Within HSE06, a H interstitial defect next to N replacing O in A-type La2O3 (charge +1, spin 1/2, on the O site with 6 La at a mean 2.73 Å, about C1 symmetry, nucleus: La with 6 O at 2.28 to 2.69 Å, 1 H at 2.52 Å and 1 N at 2.91 Å, 2.91 Å from the atom with the most spin) (remark: this charge is never the stable one; the isotropic part lacks core polarization) is found to have a ¹³⁹La isotropic hyperfine coupling constant of 2.69 MHz and a ¹³⁹La dipolar hyperfine term A_dip (A∥ = A_iso + 2A_dip) of 11.2 MHz.